Calculated properties

formula, space group, case, method, remark, result
CoF₆Sc, R-3, lattice parameters set to TlCoF₆ values, DFT-LDA, -, spin polarization P close to the Fermi level -99.99 %; max. atomic spin moment ms 3.060 μB
Br₃RbTi, P6₃/mmc, under biaxial strain of -0.8% in the (11-20) plane, DFT-LDA, doubtful, spin polarization P close to the Fermi level 71.37 %
IrMoO₉Ti, P4mm, -, r2SCAN meta-GGA, doubtful, spin polarization P close to the Fermi level 52.93 %
AlCo₂Cu₂Rh, Imm2, -, r2SCAN meta-GGA, -, spin polarization P close to the Fermi level -52.96 %; max. atomic spin moment ms 1.935 μB